Calculated properties

TaN (tantalum mononitride) [P-62m, no. 189], one Br atom captured by the Ta monovacancy, the lowest of the inequivalent Ta sites, Br next to 6 N and 1 Ta by r2SCAN → partial charge on bromine from Bader analysis -0.37 e, bromine atomic volume V from Bader partitioning 18.7 Å^3
Ti2N (dititanium nitride) [P42/mnm, no. 136], one Br atom captured by the N monovacancy, Br next to 6 Ti by r2SCAN → partial charge on bromine from Bader analysis -1.51 e, bromine atomic volume V from Bader partitioning 20.3 Å^3
Si(111) with a full monolayer of H, one bound to each top Si atom, Br atom (bonded to Si of the surface; one of 2 alike) of reacted Br2 (split into 2 × Br (on Si)), coverage 0.87 per nm² by r²SCAN on r²SCAN+rVV10 geometries (remark: other products may be lower) → net Bader charge of the bromine atom in the ground state -0.67 e, Bader atomic charge q(Br) in the core-hole final state, hole charge counted 0.03 e, adsorbate Bader electron gain in the core-hole state (overstates charge transfer) 0.29